Computed values

We ran RPBE//rev-vdW-DF2 on CH₃O adsorbed on the Ru(0001) surface precovered with 9.8 × 10^14 CO/cm² (1.02 nm² cell) (remark: the same calculation in rev-vdW-DF2 missed its lab check on clean surfaces) and found that its formation energy relative to CH₄(g), H₂O(g) and H₂(g) is 1.47 eV and its adsorption energy penalty vs. the clean surface (positive = weaker binding) is 0.29 eV.

We ran r2SCAN on a near-interface H_i at the GaN(1-100)/SiO₂ interface (1.9 Å into the amorphous SiO2 from interface 2, bonded to 1 O at charge +1, bonded to 1 Si at charge -1, Fermi level at the VBM of GaN, against H2 molecules) (remark: one site in one model; not checked against measurements) and found that its E^f (q = +1) is -1.83 eV.

When indium vacancy near the Al₂O₃/In₀.₅Ga₀.₅As(110) interface (7.0 Å into the In0.5Ga0.5As from interface 2, the lower (110) face of In0.5Ga0.5As against Al2O3, at a site bonded to 4 As, Fermi level at the VBM of In0.5Ga0.5As, against tetragonal In) is calculated with HSE06 (remark: one site in one model; the defect moves or rebonds away from this site; a hybrid's energy for a metal is a doubtful reference; not checked against measurements), the E^f (q = +3) is 2.78 eV, the E^f (q = +2) is 3.14 eV and the E^f (q = +1) is 2.89 eV.

When interstitial O in amorphous Ga2O3 (at a site where it rests at charge 0 as a peroxide ion, with O bonded to Ga at 1.97 Å, Ga at 1.98 Å, and O bonded to Ga at 1.94 Å, Ga at 1.95 Å, Fermi level at the conduction band minimum, against ½O2) is calculated with HISS (remark: a learned potential made the glass; not checked against measurements, and a related check on crystals missed; one site in one model; includes a lasting rearrangement of the glass), the defect formation energy E^f[X^q] for q = -2 is -3.26 eV.

We ran r2SCAN on O interstitial near the interface of SiO₂ on both c-plane faces of 4H-SiC (model no. 3) (0.7 Å into the amorphous SiO2 from interface 1, the Si face, (0001), of 4H-SiC against SiO2, bonded to 1 C + 1 Si at charge +2, bonded to 2 Si at charge -2, Fermi level at the VBM of 4H-SiC, against O2 molecules) (remark: one site in one model; not checked against measurements) and found that its E^f (q = +2) is -3.71 eV, its E^f (q = +1) is -3.60 eV, its E^f (q = 0) is -3.64 eV and its E^f (q = -2) is 2.63 eV.

When CHCHCCHCHCHCCO adsorbed on Rh(100) is calculated with rev-vdW-DF2 (remark: this method missed its lab check), the formation energy relative to CH₄(g), H₂O(g) and H₂(g) is 6.98 eV.

When NH₂ on Cl-precovered Ir(111) (7.8 Cl/nm²) (1.03 nm² cell) is calculated with r2SCAN+rVV10//rev-vdW-DF2 (remark: the same calculation in rev-vdW-DF2 missed its lab check on clean surfaces; the layer rearranges into a higher form than its reference, and a lower one may exist; the search may have missed a lower arrangement of the layer), the ΔEf [NH₃(g)/H₂(g) reference] is -0.04 eV and the adsorption energy penalty vs. the clean surface (positive = weaker binding) is 0.57 eV.

When O interstitial adjacent to the Ga-terminated GaAs(001)/Al₂O₃ interface (2.4 Å into the GaAs from interface 2, the lower cation-terminated (001) face of GaAs against Al2O3, bonded to 1 As + 1 Ga at charge 0, bonded to 4 Ga at charge -2, Fermi level at the VBM of GaAs, against O2 molecules) is calculated with r2SCAN (remark: one site in one model; its depth differs with its charge; not checked against measurements), the E^f (q = -1) is 0.79 eV and the E^f (q = -2) is 0.81 eV.

When SiH₃SiH₂SiH₂ on the Si-terminated CoSi₂(111) surface with a precoverage of 3.4 EtCp per nm² (1.49 nm² cell) is calculated with rev-vdW-DF2 (remark: this method missed its lab check on clean surfaces; the layer has a lower arrangement that the search missed), the ΔEf [SiH₄(g)/H₂(g) reference] is 0.22 eV.

We ran r2SCAN+rVV10//rev-vdW-DF2 on the SiClN(CH₃)₂ adsorbate on a Sc/Si-terminated ScSi(010) slab (bulk axes c < a < b) (remark: the same calculation in rev-vdW-DF2 missed its lab check; some starts fell apart, so it may be short-lived) and found that its formation energy with gas-phase CH₄, NH₃, SiH₄, HCl and H₂ molecules as reference is -0.25 eV.

We ran RPBE//rev-vdW-DF2 on CH3CH2CH2 adsorbed on Al/Cu-terminated η2-CuAl(001) (axes b < c < a) (remark: the same calculation in rev-vdW-DF2 missed its lab check) and found that its ΔEf [CH₄(g)/H₂(g) reference] is 1.98 eV.

When AlH(EtCp) adsorbed on Al-terminated NiAl(100) is calculated with optB88-vdW//rev-vdW-DF2 (remark: the same calculation in rev-vdW-DF2 missed its lab check; an adsorbate's ring lies on the surface, and has nearly left its metal; some starts fell apart, so it may be short-lived), the ΔEf (vs. Al(s), CH₄(g), H₂(g)) is 4.46 eV.